DFT results

[r²SCAN+rVV10] a 6-atom Nb cluster on Ir(111), lowest flat-lying form: shortest Nb-Nb distance within the cluster = 2.81 Å, shortest distance to a surface Ir atom = 2.49 Å, net Bader charge on the cluster = 4.18 e, net Hirshfeld spin moment on the cluster = 4.7 μB, adhesion energy against the free cluster frozen in this shape (positive if bound) = 25.89 eV